triclinic Cs8Fe8SnGe15O48 (P1)
functional: r²SCAN+U
shear modulus μ: 17 GPa
elastic modulus (E): 44 GPa

monoclinic CsYTiNbO6F (P21)
functional: HSE06
calculated direct gap E_g^dir: 4.86 eV
calculated E_g^SOC: 4.86 eV
density ρ: 4.90 g cm⁻³
decomposition energy ΔE_d (compound minus competing phases): 47 meV/atom

triclinic sodium manganese tungsten oxide (NaMnW2O8) (P-1)
functional: r²SCAN
density ρ: 5.66 g cm⁻³
decomposition energy ΔE_d (compound minus competing phases): 25 meV/atom
cohesive energy of the solid: 5.84 eV atom⁻¹

orthorhombic barium cadmium arsenide (Ba2CdAs2) (Pmmn)
functional: r²SCAN
net magnetic moment μ: 0.0 μB per atom

hexagonal barium tantalum molybdenum oxide (BaTa2MoO6) (P-62m)
functional: r²SCAN
net magnetic moment μ: 0.0 μB per atom

trigonal lithium copper cobalt oxide (LiCu3Co6O12) (P-31m)
functional: r²SCAN
shear modulus μ: 50 GPa
elastic modulus (E): 130 GPa

Zn2Sn2SbAs3 (C2)
functional: r²SCAN+rVV10
cell volume per atom: 26 Å³ per atom

Mg6AgGa3 (P21/m)
functional: r²SCAN
calculated E_gap: 0.0 eV

tetragonal zirconium germanide (Zr5Ge3) (I4/mcm), (100) surface plane
functional: r²SCAN
workfunction: 4.0 eV

orthorhombic Zr-Cu-Au compound Zr6CuAu2 (Fmmm)
functional: PBEsol
net magnetic moment μ: 0.0 μB per atom

orthorhombic vanadium chromium boride (VCrB8) (Pmmm), (110) surface plane, no spin
functional: r²SCAN
specific surface energy: 2.9 J/m2

Heusler Pd2HfAl (110)
functional: r²SCAN
specific surface energy: 1.6 J/m2

monoclinic Zr-Pd-Pt-Au compound Zr2PdPt6Au (C2/m)
functional: PBEsol
E_f: -0.9 eV atom⁻¹

orthorhombic iron tin silicide (Fe2Sn2Si) (Cmme)
functional: r²SCAN
calculated E_gap: 0.0 eV

monoclinic nickel palladium aluminum germanide (NiPd3AlGe3) (Pm)
functional: r²SCAN
cell volume per atom: 15 Å³ per atom

tetragonal Ni-Pt-Zn compound NiPt6Zn2 (I4/mmm)
functional: r²SCAN
density ρ: 17.55 g cm⁻³
decomposition energy ΔE_d (compound minus competing phases): 12 meV/atom
cohesive energy of the solid: 4.96 eV atom⁻¹
N(E_F): 0.46 per eV per atom